Calculated properties

compound	space group	case	method	remark	result
Ti4VC2N3	R3m	S incorporated on the N sublattice (site 3 of 3), substituted fraction x = 1/12	HSE06	-	D(E) averaged from about 0.4 eV below to about 0.4 eV above E_F 0.294 states/eV per atom
tantalum iridium silicide TaIrSi	Pnma	neutral Ta on the Ir site, 24-site supercell	r²SCAN+SOC	-	D(E) averaged from about 0.4 eV below to about 0.4 eV above E_F 0.378 states/eV per atom
intermetallic Y8Sn5Bi	I-4	neutral Sn vacancy (site 2 of 2), 28-site supercell	HSE06	-	D(E) averaged from about 0.4 eV below to about 0.4 eV above E_F 0.695 states/eV per atom
Mg4As2N	Fmmm	-	HSE06	-	D(E) averaged from about 0.4 eV below to about 0.4 eV above E_F 0.386 states/eV per atom
ScCrO4	Cmcm	Mo substituting for Cr, 1 in 6	r2SCAN	-	D(E) averaged from about 0.4 eV below to about 0.4 eV above E_F 0.279 states/eV per atom; spin polarization ratio near the Fermi energy 99.99 %; net spin magnetic moment per cell 6 μ_B; highest spin moment of any atom 1.162 μ_B
intermetallic CeNi2Al3	P6/mmm	Lu incorporated on the Ce sublattice, substituted fraction x = 1/6	optB88-vdW	-	D(E) averaged from about 0.4 eV below to about 0.4 eV above E_F 1.447 states/eV per atom
Ca3Au4	R-3	Zn substituting for Au (site 1 of 3), 1 in 16	HISS	-	D(E) averaged from about 0.4 eV below to about 0.4 eV above E_F 0.352 states/eV per atom
Sc4CSe2S	Cmmm	-	LDA	-	D(E) averaged from about 0.4 eV below to about 0.4 eV above E_F 0.348 states/eV per atom; enthalpy of mixing ΔH_mix from the Cmmm end members Sc4CSe3 and Sc4CS3 71.40 meV per atom
scandium titanium arsenide ScTi3As2	I4mm	-	r2SCAN	-	D(E) averaged from about 0.4 eV below to about 0.4 eV above E_F 0.783 states/eV per atom
intermetallic Mg2IrAl3	R-3m	Mn incorporated on the Ir sublattice, substituted fraction x = 1/8	MS-B86bl	-	D(E) averaged from about 0.4 eV below to about 0.4 eV above E_F 0.367 states/eV per atom; spin polarization ratio near the Fermi energy -1.72 %; net spin magnetic moment per cell 2.79 μ_B; highest spin moment of any atom 2.993 μ_B
Ge	-	substitutional Li impurity, 6.25% Li-doped	PBEsol	-	D(E) averaged from about 0.4 eV below to about 0.4 eV above E_F 0.202 states/eV per atom
hafnium cobalt antimonide Hf5Co2Sb	Fmmm	Zr incorporated on the Hf sublattice (3-fold site), substituted fraction x = 1/20	PBEsol	doubtful: it relaxed to a cell whose proportions differ from the given one's by over 8%	D(E) averaged from about 0.4 eV below to about 0.4 eV above E_F 1.071 states/eV per atom
intermetallic Al27Cu2Ni16	Cm	middle pair	r2SCAN	-	D(E) averaged from about 0.4 eV below to about 0.4 eV above E_F 0.236 states/eV per atom; pair interaction energy (negative = attractive) 0.008 eV
ordered In1.5Ga1.5S4	Imm2	-	HISS	-	D(E) averaged from about 0.4 eV below to about 0.4 eV above E_F 0.239 states/eV per atom
strontium iron phosphide SrFe2P4	I4/mmm	neutral Sr vacancy, 28-site supercell	PBEsol	-	D(E) averaged from about 0.4 eV below to about 0.4 eV above E_F 0.564 states/eV per atom
ordered V3Sn0.25Ge0.75	Pmmm	-	HSE06	-	D(E) averaged from about 0.4 eV below to about 0.4 eV above E_F 0.819 states/eV per atom